First-principles data

Formula	Symmetry	Case	Theory	Cleavage energy [J/m²]
Sc2O2ClBr	Pmm2	sheet, 1 layer	rVV10	0.26
monoclinic ZrICl	C2/m, No. 12	2D form, 1-layer slab	rVV10	0.34
orthorhombic ordered CrSeCl₀.₅I₀.₅	Pmm2, No. 25	2D form, 1-layer slab	rVV10	0.33
Hf2SnSSe5	Cm	sheet, 1 layer	SevenNet-0+D3(BJ) (machine-learned potential)	0.38
SbSeCl	P3m1	sheet, 3 layers	r2SCAN+D3(BJ)	0.34
monoclinic Zr₂TaSnSe₈	Pm, No. 6	2D form, 1-layer slab	r2SCAN+D3(BJ)-ATM	0.29
orthorhombic Bi₂Te₃	Pnma, No. 62	2D form, layer count 2	MACE-MPA-0+D3(BJ) (machine-learned potential)	0.58
monoclinic LiH₂N	C2/c, No. 15	2D form, 1-layer slab	r2SCAN+D3(BJ)	0.30